Calculated properties

| formula | method | result |
|---|---|---|
| pseudomorphic Os film on the bare ZrN(100) surface | r2SCAN+rVV10 | lattice mismatch strain of the film against bcc (100) at the same volume per atom (positive if the film is stretched) 6.8 % |
| pseudomorphic Cu overlayer on W(100) | r2SCAN+rVV10 | ε = (a_∥ − a_0)/a_0, with a_0 from the film's own fcc (100) 25.6 %; lattice mismatch strain of the film against bcc (100) at the same volume per atom (positive if the film is stretched) 11.9 % |
| pseudomorphic titanium on a bare WC (0001) surface terminated by tungsten | r2SCAN+rVV10 | equibiaxial mismatch strain ε_xx = ε_yy relative to the film's own hcp (0001) (tensile > 0) -0.7 % |
| pseudomorphic Re overlayer on Pd(111) | r2SCAN+rVV10 | equibiaxial mismatch strain ε_xx = ε_yy relative to the film's own hcp (0001) (tensile > 0) 0.0 % |
| pseudomorphic Ni overlayer on Al(110) | r2SCAN+rVV10 | ε = (a_∥ − a_0)/a_0, with a_0 from the film's own fcc (110) 15.1 % |
| pseudomorphic Co overlayer on Ag(111) | r2SCAN+rVV10 | equibiaxial mismatch strain ε_xx = ε_yy relative to the film's own hcp (0001) (tensile > 0) 17.0 % |
| pseudomorphic Zr on Ti(0001) | r2SCAN+rVV10 | equibiaxial mismatch strain ε_xx = ε_yy relative to the film's own hcp (0001) (tensile > 0) -9.5 % |
| pseudomorphic W overlayer on Au(110) | r2SCAN+rVV10 | biaxial misfit strain relative to fcc (110) at equal atomic volume (tensile positive) 2.9 % |